Relaxed structures from a DFT study of an ordered monolayer of the sulfonic acid C18H38O3S (R-SO3H → RSO3* + H*, R = octadecyl, H* on a surface anion) on bare MgO(100)

They can include metastable forms, forms that only their symmetry keeps from distorting, and reference structures, such as a clean host or a free molecule. Many lattices were held, and may come from another functional. Learned potentials proposed many of the starting structures, and made any amorphous part.

A slab (36 C, 76 H, 21 Mg, 27 O and 2 S atoms), relaxed in rev-vdW-DF2 with the first 14 atoms held:
162
Lattice="-8.8991 2.9664 0 -2.9664 -5.9328 0 0 0 48" pbc="T T F"
O -4.468 -4.457 1
Mg -8.917 -2.973 1.04
Mg -5.951 -2.973 1.04
Mg -2.985 -2.973 1.04
O -10.401 -1.491 1
O -7.435 -1.491 1
O -4.468 -1.491 1
O -1.502 -1.491 1
Mg -8.917 -0.007 1.04
Mg -5.951 -0.007 1.04
Mg -2.985 -0.007 1.04
Mg -0.018 -0.007 1.04
O -7.435 1.476 1
O -4.468 1.476 1
Mg -4.457 -4.455 3.088
O -8.912 -2.991 3.12
Mg -4.476 -1.492 3.061
O -8.923 0.006 3.12
Mg -4.492 1.485 3.146
O -3.006 -5.907 3.154
O -5.906 -2.978 3.201
O -3.028 -2.954 3.202
Mg -10.362 -1.503 3.165
Mg -7.479 -1.481 3.178
Mg -1.466 -1.495 3.167
O -5.932 -0.048 3.151
O -2.982 -0.015 3.169
Mg -7.443 1.478 3.167
O -10.398 -1.523 5.196
O -1.498 -1.419 5.243
O -4.458 1.402 5.166
Mg -6.129 -2.966 5.321
Mg -2.81 -2.968 5.298
O -7.434 -1.46 5.25
Mg -2.989 -0.004 5.266
Mg -6.024 0.063 5.255
O -7.444 1.461 5.276
Mg -8.828 2.899 5.318
O -4.445 -4.474 5.471
Mg -8.935 -2.977 5.479
O -4.493 -1.488 5.535
Mg -8.913 -0.035 5.508
H -4.479 -4.269 6.441
H -4.444 -1.594 6.516
O -2.962 -2.917 7.334
O -5.991 -3.231 7.364
O -8.453 -3.376 7.49
O -9.445 -0.338 7.588
S -7.174 -3.858 8.047
S -1.899 -3.682 8.069
O -11.103 -2.144 8.087
O -4.079 0.614 8.11
H -7.417 -1.185 8.892
H -2.03 -1.017 9.001
H -5.769 -1.513 9.461
C -7.136 -3.177 9.7
C -2.014 -3.052 9.735
C -6.837 -1.676 9.693
H -9.394 1.458 9.733
C -1.591 -1.589 9.838
H -3.072 -3.196 10.009
H -8.135 -3.394 10.107
H -6.39 -3.751 10.269
H -7.05 0.982 10.261
H -10.298 -0.752 10.363
H -4.666 -4.895 10.453
C -7.196 -1.035 11.035
H -5.615 0.431 11.141
H -8.292 -1.075 11.173
C -2.06 -0.967 11.154
H -3.168 -0.933 11.159
C -6.723 0.412 11.155
C -1.511 0.441 11.366
H -3.375 -5.537 11.465
H -9.93 -2.815 11.71
H -4.739 -2.767 11.909
H -6.769 -1.626 11.869
H -1.771 -1.609 12.01
H -8.347 1.116 12.394
C -7.241 1.097 12.42
H -6.183 -4.759 12.48
C -5.079 -4.795 12.585
C -9.686 -3.414 12.611
H -8.58 -3.43 12.674
C -4.547 -3.383 12.811
H -3.445 -3.415 12.921
H -9.946 -0.697 13.146
H -4.841 -0.668 13.342
H -6.973 0.488 13.306
H -1.924 0.525 13.49
H -11.36 -2.694 13.778
C -10.255 -2.72 13.849
H -6.262 -2.672 13.926
C -5.159 -2.694 14.03
C -9.727 -1.301 14.049
H -8.622 -1.326 14.129
C -4.64 -1.275 14.246
H -3.537 -1.299 14.35
H -1.087 -1.549 14.576
H -10.028 -3.327 14.747
H -4.929 1.44 14.777
H -4.958 -3.302 14.935
H -2.518 -3.54 15.189
C -10.313 -0.604 15.276
H -6.353 -0.56 15.363
C -5.249 -0.586 15.465
C -9.783 0.813 15.482
H -8.679 0.784 15.579
C -4.726 0.832 15.681
H -3.624 0.805 15.782
H -4.109 -5.364 16.016
H -7.97 -2.385 16.219
H -10.102 -1.21 16.179
H -5.049 -1.193 16.371
H -2.586 -1.419 16.599
C -1.484 -1.456 16.702
H -6.434 1.549 16.803
C -0.95 -0.042 16.921
C -5.33 1.521 16.903
H -8.746 2.889 17.027
C -7.771 -2.995 17.122
H -6.668 -3.024 17.225
H -4.175 -3.252 17.475
H -1.289 -2.065 17.606
H -8.059 -0.275 17.675
H -5.13 0.911 17.806
H -2.657 0.69 18.029
C -4.523 -5.283 18.141
H -9.481 -2.282 18.241
C -8.377 -2.309 18.344
C -3.986 -3.872 18.375
H -2.884 -3.911 18.483
C -7.856 -0.891 18.572
H -6.753 -0.918 18.673
H -4.258 -1.152 18.955
H -1.37 0.034 19.041
H -8.178 -2.921 19.246
H -8.125 1.821 19.163
H -5.696 -3.152 19.487
C -4.595 -3.191 19.6
H -9.565 -0.184 19.695
C -4.064 -1.781 19.847
C -8.463 -0.218 19.803
H -2.961 -1.816 19.954
C -7.935 1.192 20.054
H -6.834 1.157 20.168
H -4.335 0.946 20.441
H -4.406 -3.814 20.496
H -11.128 -2.017 20.668
H -8.27 -0.846 20.695
H -5.772 -1.088 20.972
C -4.672 -1.113 21.08
H -0.748 -1.059 21.162
C -4.143 0.301 21.316
C -8.548 1.859 21.285
C -10.96 -2.673 21.539
H -3.053 0.295 21.483
H -9.872 -2.706 21.718
H -4.468 -1.741 21.968
H -4.615 0.775 22.191
H -8.37 1.22 22.171
H -11.43 -2.197 22.414

A slab (36 C, 76 H, 21 Mg, 27 O and 2 S atoms), relaxed in rev-vdW-DF2 with the first 14 atoms held:
162
Lattice="-8.8991 2.9664 0 -2.9664 -5.9328 0 0 0 48" pbc="T T F"
O -4.468 -4.457 1
Mg -8.917 -2.973 1.04
Mg -5.951 -2.973 1.04
Mg -2.985 -2.973 1.04
O -10.401 -1.491 1
O -7.435 -1.491 1
O -4.468 -1.491 1
O -1.502 -1.491 1
Mg -8.917 -0.007 1.04
Mg -5.951 -0.007 1.04
Mg -2.985 -0.007 1.04
Mg -0.018 -0.007 1.04
O -7.435 1.476 1
O -4.468 1.476 1
Mg -4.466 -4.466 3.089
O -8.92 -2.967 3.129
O -5.93 -3.012 3.148
Mg -7.441 -1.494 3.14
Mg -4.476 -1.482 3.137
Mg -1.496 -1.481 3.083
O -8.946 0.025 3.147
O -5.951 -0.012 3.112
O -2.983 -2.973 3.183
Mg -10.391 -1.502 3.173
O -2.937 -0.011 3.199
O -0.058 -0.002 3.21
Mg -7.417 1.48 3.164
Mg -4.487 1.479 3.167
O -4.49 -1.505 5.139
O -7.432 -4.441 5.248
O -7.43 -1.488 5.223
O -10.401 -1.432 5.219
O -7.428 1.419 5.222
Mg -2.99 -2.969 5.322
Mg -6.024 -2.891 5.26
Mg -8.846 -0.087 5.257
Mg -5.966 -0.012 5.3
Mg -11.688 -2.992 5.434
Mg -8.888 -2.994 5.424
Mg -3.153 0.002 5.397
O -4.521 -4.518 5.52
O -1.441 -1.491 5.543
H -4.4 -4.407 6.497
H -1.542 -1.413 6.525
O -3.522 -2.794 7.316
O -9.126 -3.012 7.45
O -11.587 -2.868 7.523
O -3.104 -0.399 7.523
O -5.399 -1.262 7.856
S -3.967 -1.534 7.979
S -10.298 -2.518 8.215
O -10.194 -1.116 8.59
H -7.067 0.543 8.754
H -4.161 -3.901 9.309
H -8.678 0.826 9.44
C -7.6 0.984 9.614
C -10.26 -3.46 9.73
H -2.503 -1.983 9.736
C -3.598 -1.867 9.697
H -9.234 -3.293 10.095
C -4.303 -3.162 10.115
H -5.389 -2.985 10.204
H -7.358 -1.733 10.151
H -3.904 -0.982 10.28
H -10.951 -2.951 10.419
H -1.192 0.154 10.734
C -7.152 0.282 10.902
H -6.046 0.296 10.946
C -7.648 -1.153 11.048
H -8.755 -1.152 11.064
H -2.644 -3.831 11.321
C -3.747 -3.769 11.403
C -4.315 -5.169 11.646
H -7.386 -3.861 11.644
H -5.412 -5.108 11.774
H -7.492 0.868 11.781
H -0.993 -1.96 12.092
H -3.956 -3.118 12.273
C -7.107 -1.823 12.313
H -6 -1.84 12.274
C -7.624 -3.243 12.533
H -8.73 -3.228 12.599
H -11.494 -2.919 12.749
C -0.732 0.05 12.847
C -1.225 -1.386 13.011
H -2.329 -1.388 13.097
H -4.355 -0.012 13.078
H -7.362 -1.202 13.195
H -9.795 -1.149 13.488
H -5.948 -3.919 13.725
H -3.912 -5.309 13.77
C -7.054 -3.916 13.782
C -4.589 0.588 13.981
H -5.695 0.592 14.054
H -8.417 0.862 14.131
C -9.521 0.868 14.22
C -10.025 -0.562 14.399
H -2.23 -3.521 14.481
H -4.279 -2.126 14.497
H -7.304 -3.31 14.674
H -9.731 -3.285 14.911
H -0.844 -1.515 15.137
H -2.895 -0.111 15.132
C -3.999 -0.102 15.211
C -4.504 -1.531 15.405
H -5.609 -1.523 15.489
H -8.327 -1.279 15.533
C -9.431 -1.263 15.619
C -9.948 -2.686 15.816
H -4.19 -4.251 15.919
H -11.052 -2.667 15.905
H -4.23 0.495 16.114
H -6.686 0.526 16.346
H -2.801 -2.237 16.538
H -9.65 -0.665 16.527
C -3.905 -2.226 16.626
C -4.411 -3.653 16.825
H -5.516 -3.643 16.913
C -9.353 -3.379 17.04
H -8.249 -3.397 16.952
C -6.902 1.131 17.248
H -8.005 1.149 17.339
H -1.138 -0.44 17.356
H -4.126 -1.629 17.533
H -6.592 -1.587 17.793
H -9.569 -2.776 17.944
H -2.707 -4.358 17.954
C -3.81 -4.343 18.048
H -2.458 0.181 18.349
C -1.354 0.166 18.259
H -5.198 0.431 18.384
C -6.302 0.446 18.475
C -6.811 -0.978 18.691
H -7.914 -0.964 18.783
H -9.951 0.412 18.818
H -4.026 -3.739 18.951
H -6.502 -3.69 19.253
H -6.517 1.054 19.376
H -8.55 2.426 19.388
C -0.753 -0.517 19.486
C -1.27 -1.936 19.712
H -2.375 -1.917 19.799
H -5.102 -1.665 19.827
C -6.206 -1.653 19.922
C -6.709 -3.076 20.152
H -7.81 -3.065 20.262
H -9.873 -1.697 20.284
H -0.962 0.094 20.384
H -3.46 0.131 20.724
H -6.422 -1.04 20.819
H -8.473 0.35 20.863
C -9.576 0.36 20.95
C -10.09 -1.064 21.161
H -2.284 -4.039 21.307
H -4.986 -3.766 21.258
C -6.086 -3.748 21.376
C -3.64 0.767 21.606
H -4.727 0.77 21.79
H -9.805 0.975 21.84
H -9.629 -1.541 22.04
H -6.285 -3.128 22.27
H -3.153 0.287 22.47
